[DFT (r2SCAN)] strontium nickel germanide (SrNiGe₃) [No. 107], (1 0 3)-oriented surface, NM calculation: E_surf = 0.9 J/m²
[r2SCAN+rVV10] silver cadmium tin telluride (Ag₂CdSnTe₄) [No. 121], (0 0 1)-oriented surface: E_surf = 0.3 J/m²
[r2SCAN+rVV10] Rb4BaI6 [R-3c], (12-32) surface: E_surf = 0.2 J/m²
[DFT (r2SCAN)] tantalum nickel silicide (Ta₁₁NiSi₂₄) [No. 5], (2 0 1̄)-oriented surface, NM calculation: E_surf = 2.0 J/m²
[r2SCAN+rVV10] AuPS₄(1 2̄ 3) slab [No. 2]: E_surf = 0.1 J/m²
[DFT (r2SCAN)] Zr₅Sb₃N(101̄0) slab [No. 193]: E_surf = 1.2 J/m²
[DFT (r2SCAN)] Ba-Ag-Ga compound BaAg₄Ga₂ [No. 65], (1 3 0)-oriented surface: E_surf = 0.8 J/m²
[DFT (r2SCAN)] hafnium titanium germanide (Hf₂Ti₃Ge₄) [No. 14], (1 1 3̄)-oriented surface: E_surf = 1.9 J/m²
[DFT (PBEsol)] CuAsTe(2 0 1) slab [No. 62] (remark: perhaps lowered by a distortion): E_surf = 0.4 J/m²
[DFT (r2SCAN)] MgHgCd2Te4 [I-42m], (102) surface: E_surf = 0.3 J/m²
[DFT (r2SCAN)] Fe-Ni compound FeNi₄ [No. 65], (1 5 1)-oriented surface: E_surf = 2.2 J/m²
[DFT (r2SCAN)] Mg-Zn compound Mg₂Zn₇ [No. 166], (101̄4)-oriented surface (remark: perhaps lowered by a distortion): E_surf = 0.9 J/m²
[DFT (r2SCAN)] ZrAuAl [P63mc], (10-12) surface: E_surf = 1.7 J/m²
[DFT (r2SCAN)] Ba2Rh2Pb [C2/c], (110) surface: E_surf = 0.7 J/m²
[DFT (r2SCAN)] lanthanum scandium oxide (La₃ScO₆) [No. 148], (112̄3)-oriented surface: E_surf = 1.0 J/m²
[r2SCAN+rVV10] Ag₂HgSiTe₄(0 0 1) slab [No. 121]: E_surf = 0.3 J/m²